First-principles data

- AgAuIn4 [P4/mmm]: WC enthalpy of formation -0.09 eV atom⁻¹
- KZnP [P63/mmc]: GGA-PBEsol enthalpy of formation -0.44 eV atom⁻¹
- Sb1 Si1 Ti1 [P4/nmm]: SCAN (remark: doubtful: it includes the strain energy of another functional's geometry) enthalpy of formation -0.49 eV atom⁻¹
- ordered Rb0.8K0.2H [R-3m]: GGA-PBEsol enthalpy of formation -0.19 eV atom⁻¹